Calculated properties

1. Ni5O2(OH)6 (space group #229): r2SCAN ΔE_f -0.99 eV atom⁻¹